DFT results

formula  symmetry  system  functional  calculated band gap [eV]  experiment
Ir<sub>3</sub>Pd<sub>2</sub>Cu  P-3m1  at p = 3 GPa  TPSS  0.0  -
RbNaCdTe<sub>2</sub>  P2/c  -  DD-RSH-CAM  2.7  -
Rh<sub>4</sub>Ni<sub>3</sub>PtGe<sub>4</sub>  P-43m  at p = 6 GPa  AM05  0.0  -
zinc-blende Si<sub>0.5</sub>Ge<sub>0.5</sub>  -  -3.6% strain along [001], no Poisson relaxation  MGGAC  0.7  Si0.5Ge0.5 (alloy, amorphous): optical gap 1.45 eV (film, hydrogenated a-Si,Ge:H, about 50 at.% Ge, glow discharge, Tauc plot)